DFT results

DFT (PBEsol) run on a single In adatom on W(211) finished: distance to the nearest W atom (at the easiest hop's saddle) = 2.83 Å, height above the clean surface's outermost atom (at the easiest hop's saddle) = 1.69 Å, Bader charge (at the easiest hop's saddle) = 0.08 e, magnitude of its Hirshfeld spin moment (at the easiest hop's saddle) = 0.00 μB